DFT results

According to DFT-PBEsol, Pd3Al [#221] has a B0 of 191 GPa.
According to DFT (LDA), an As dopant on a Sb site in CsNaSb [#139] (substituted fraction x = 1/10) has a theoretical energy of the lowest unoccupied state relative to the highest occupied state of 0.000 eV.